DFT results

Formula & Symmetry & System & Theory & Remark & Maximum stable charge [e] \\
\hline
HfZrO4 & Pc & Ti on Hf's site next to Y on Hf's site, an ordered alloy & HSE06 hybrid DFT & the host may rearrange around Ti_Hf–Y_Hf(+1); shallow levels aren't counted & 1 \\
4H-SiC & - & complex formed by a chlorine substitutional on carbon and a nitrogen substitutional on carbon & HSE06 hybrid DFT & Cl_C–N_C(+4) may not be converged; shallow levels aren't counted & 4 \\